Calculated properties

[r²SCAN] LaCrGe3 (P63/mmc, hexagonal): formation energy per atom = -0.50 eV/atom